DFT results

PBEsol on r²SCAN geometries run on P at an Ru site in a-Ru80P20, site-averaged (remark: the same calculation in r2SCAN missed its lab check; a learned potential made the glass; some hops differ from the host atom's; sites were chosen for an easy hop of the host's atom) finished: vacancy-hop activation energy relative to Ru self-diffusion (migration barrier difference minus binding energy) = -0.30 eV
PBEsol on r²SCAN geometries run on Pd at an Ru site in a-Ru80P20, site-averaged (remark: the same calculation in r2SCAN missed its lab check; a learned potential made the glass; sites were chosen for an easy hop of the host's atom) finished: vacancy-hop activation energy relative to Ru self-diffusion (migration barrier difference minus binding energy) = -0.46 eV
r2SCAN run on Si at an Ru site in a-Ru50Zr50, site-averaged (remark: this method missed its lab check; a learned potential made the glass; sites were chosen for an easy hop of the host's atom) finished: vacancy-hop activation energy relative to Ru self-diffusion (migration barrier difference minus binding energy) = 0.53 eV
r2SCAN run on Sb at an Ru site in a-Ru50Zr50, site-averaged (remark: this method missed its lab check; a learned potential made the glass; some hops differ from the host atom's; sites were chosen for an easy hop of the host's atom) finished: vacancy-hop activation energy relative to Ru self-diffusion (migration barrier difference minus binding energy) = -0.19 eV
r2SCAN run on In at an Ru site in a-Ru72B28, site-averaged (remark: this method missed its lab check; a learned potential made the glass; some hops differ from the host atom's; only 1 site gave a value; sites were chosen for an easy hop of the host's atom) finished: vacancy-hop activation energy relative to Ru self-diffusion (migration barrier difference minus binding energy) = -1.47 eV
RPBE on r²SCAN geometries run on Zr at an Ru site in a-Ru50Ti50, site-averaged (remark: the same calculation in r2SCAN missed its lab check; a learned potential made the glass; only 1 site gave a value; sites were chosen for an easy hop of the host's atom) finished: vacancy-hop activation energy relative to Ru self-diffusion (migration barrier difference minus binding energy) = -0.41 eV
RPBE on r²SCAN geometries run on Bi at an Ru site in a-Ru72B28, site-averaged (remark: the same calculation in r2SCAN missed its lab check; a learned potential made the glass; other atoms move most in some hops; some hops end in hardly any well; some hops differ from the host atom's; only 1 site gave a value; sites were chosen for an easy hop of the host's atom) finished: vacancy-hop activation energy relative to Ru self-diffusion (migration barrier difference minus binding energy) = -1.89 eV